{"compound": "rearranged form of bare β-Si3N4(0001)", "system": "one impact of a neutral 25 eV Cl atom, incident along the normal, aimed at a point 0.1 Å from the highest Si atom, on a line that passes 0.10 Å from Si 0.6 Å below the top and 1.66 Å from N at the top, slab at 0 K, at the moment of the greatest force on the projectile", "method": "RPBE on r2SCAN geometries", "remark": "not checked against measurements; one trajectory, not a mean", "potential energy (relative to the slab at rest and the projectile far away) [eV]": 14.59}
{"compound": "A-La2O3", "system": "Si_La–F_O, charge 0, on the O site with 4 La at 2.37 to 2.45 Å, atom: F with 3 La at 2.46 to 2.50 Å and 3 O at 2.80 to 3.08 Å, part of the defect", "method": "PBEsol ΔSCF on r2SCAN geometries", "remark": "such values missed their lab check, which had only other elements", "core-level F 1s binding-energy shift (relative to F on O's site at charge +1) [eV]": -0.61}
{"compound": "aluminum nitride AlN", "system": "V_N–Hf_Al, net spin 1 μB at charge +3 and 0 μB at charge +2", "method": "HSE", "remark": "the pair isn't bound at some charges", "mass-weighted displacement ΔQ between the charge states (+3/+2) [amu^½ Å]": 3.07, "largest displacement of an atom between the charge states (+3/+2) [Å]": 0.48}
{"compound": "decomposition of SiH2I2* to SiHI2* + H* over silicon-terminated tetragonal MoSi2(112) with preadsorbed fluorine (14.5 atoms/nm²)", "system": "1.24 nm² cell", "method": "harmonic transition-state theory on rev-vdW-DF2", "remark": "this method missed its lab check on clean surfaces' barriers; the surface itself rearranges; an adsorbed state may be short-lived; the layer has a lower arrangement that the search missed; the layer rearranges into a higher form than its reference, and a lower one may exist; may include a further rebuilding of the surface", "log10 of the forward rate constant in s⁻¹ (200 °C)": -0.4, "log10 of the forward rate constant in s⁻¹ (300 °C)": 1.8, "log10 of the forward rate constant in s⁻¹ (400 °C)": 3.4}
{"compound": "gaseous Cr(C2HF2N)(CO)5 (C2HF2N has SMILES [C-]#[N+]C(F)F)", "system": "from the crystal with space group P-1, 2 formula units per primitive cell", "method": "rev-vdW-DF2", "dipole moment [D]": 2.01, "mean Cr-C bond length [Å]": 1.897}
{"compound": "o-HfO2", "space_group": "Pca21, #29", "system": "H_i–Sr_Hf, charge -3, C1 symmetry, local vibrational mode: the 2nd highest of 3", "method": "r²SCAN", "share of the mode's kinetic energy (on the defect's H)": 0.96}
{"compound": "short-circuited Ru(0001)/Hf0.5Zr0.5O2(111)/Ru(0001) capacitor with a polar Pca2_1 film", "system": "6 cation planes thick, ordered alloy, hcp Ru strained to fit the film, abrupt single-domain model, polarization counted from cubic fluorite, with V in place of all the outermost cations and 1/2 O added for each outermost cation at its top interface, polarized toward the top interface", "method": "LDA on r2SCAN+rVV10 geometries", "remark": "not checked against measurements; sensitive to spin; the film became distorted at an interface", "out-of-plane electric field in the film (negative if it opposes the polarization) [MV/cm]": 5.0}
{"compound": "breaking of the Si-N bond by H2PO4⁻(aq) in SiN_x modeled as the cluster Si(NH2)F2-NHSiH3", "system": "3 further explicit waters, etchant at 1 mol/L, associative path", "method": "ωB97M-V/C-PCM//B3LYP-D4", "remark": "this method missed its lab check", "Gibbs energy of the reactant complex relative to the separated reactants (25 °C) [kJ/mol]": 19.3, "Gibbs energy of the first transition state relative to the separated reactants (Si-O forms and H transfer, 25 °C) [kJ/mol]": 31.3, "Gibbs energy of the first intermediate relative to the separated reactants (adduct, 25 °C) [kJ/mol]": -35.4, "Gibbs energy of the second transition state relative to the separated reactants (Si-O forms, 25 °C) [kJ/mol]": 0.6, "Gibbs energy of the second intermediate relative to the separated reactants (adduct, 25 °C) [kJ/mol]": -16.4, "Gibbs energy of the third transition state relative to the separated reactants (H transfer, 25 °C) [kJ/mol]": 2.7}